Computed values

Formula & Space group & Functional & Remark & Result \\
\hline
WNiCoCu intermetallic & F-43m & MACE-MPA-0 (machine-learned potential) & doubtful: the cell is unstable against strain in DFT & c$_{11}$ 208.5 GPa; c$_{12}$ 235.8 GPa; c$_{44}$ 161.2 GPa \\
Nb & Pm-3n & HSE06 hybrid DFT & - & DOS within ~0.2 eV of E$_{F}$ 0.924 states/eV per atom \\
RaSrSTe & R3m & HSE06 hybrid DFT & - & density 5.370 g/cc; average nearest-neighbor distance 3.231 Å; lattice parameter a 4.674 Å; unit-cell edge length c 23.21 Å; average distance from the Ra site to its 6 nearest neighbors 3.411 Å \\
CaYLi$_{2}$Ga$_{2}$ intermetallic & P-3m1 & HSE12s & - & DOS within ~0.2 eV of E$_{F}$ 0.520 states/eV per atom \\